DFT results

DFT-PBEsol predicts that VTe (Cmcm) (+2.4% uniaxial strain along [100]) has a distance from V to its farthest first-shell neighbor of 2.798 Å and an average lateral strain of -0.868 %.